DFT results

[DFT-HSE06] MgPd6Ag5 (C2/m): DOS near E_F (about ±0.4 eV) = 0.271 states/eV per atom
[DFT-PBEsol] Pd7Sn7Pb (Pm): DOS near E_F (about ±0.4 eV) = 0.386 states/eV per atom, excess enthalpy over a mechanical mixture of P2/m Pd7Sn8 and P2/m Pd7Pb8 = 8.263 meV/atom
[r²SCAN+SOC] Y2Rh2In (C2/m), La-for-Y substitution, 1 in every 12 substituted: DOS near E_F (about ±0.4 eV) = 0.613 states/eV per atom
[DFT-PBEsol] La6In2CN (Fm-3m): DOS near E_F (about ±0.4 eV) = 0.646 states/eV per atom, excess enthalpy over a mechanical mixture of Pm-3m La3InN and Pm-3m La3InC = -0.167 meV/atom
[DFT-r2SCAN] Ca3Cu2 (P4/mbm), Pt substituting for Cu, 1 in 12: DOS near E_F (about ±0.4 eV) = 0.627 states/eV per atom
[DFT-PBEsol] HfTi2NbN4 (P4mm): DOS near E_F (about ±0.4 eV) = 0.404 states/eV per atom
[DFT (LDA)] Ca9In4 (I4/m): DOS near E_F (about ±0.4 eV) = 0.847 states/eV per atom
[r²SCAN+rVV10] Sr4RuFe3O12 (P4/mmm), neutral O interstitial, 40-atom cell: DOS near E_F (about ±0.4 eV) = 0.184 states/eV per atom, spin polarization around the Fermi energy = 39.67 %, net magnetic moment of the simulation cell (spin only) = 29.93 μ_B, maximum atom-resolved spin moment = 3.649 μ_B
[HSE03] Au2Ag (I4_1/amd), neutral Ag on the Au site (next to 4 Ag and 8 Au), 24-atom host supercell (remark: doubtful): DOS near E_F (about ±0.4 eV) = 0.265 states/eV per atom
[MS-PBEl] Sr2Pd4Zn3Al (P-4m2): DOS near E_F (about ±0.4 eV) = 0.396 states/eV per atom
[OFR2] InSnSb (P3m1) (remark: doubtful): DOS near E_F (about ±0.4 eV) = 0.478 states/eV per atom
[DFT-r2SCAN] Sr2TiAlO6 (Fm-3m), neutral vacant Sr site, 40-atom host supercell: DOS near E_F (about ±0.4 eV) = 0.631 states/eV per atom
[optB88-vdW] hcp Ru (P63/mmc): DOS near E_F (about ±0.4 eV) = 0.818 states/eV per atom
[DFT (LDA)] Rh2Ni5Al7 (P2/m), neutral Ni on the Al site (site 4 of 4), 28-atom host supercell: DOS near E_F (about ±0.4 eV) = 0.506 states/eV per atom
[HISS] MgScZnIn (F-43m), Ag substituting for Mg, 1 in 8: DOS near E_F (about ±0.4 eV) = 0.275 states/eV per atom
[rVV10] Ti2WMoS8 (Imm2), neutral W-on-Ti antisite, 24-atom cell (remark: doubtful: the average over energy may be far from the value at the Fermi level itself, and can even change the other way): DOS near E_F (about ±0.4 eV) = 0.347 states/eV per atom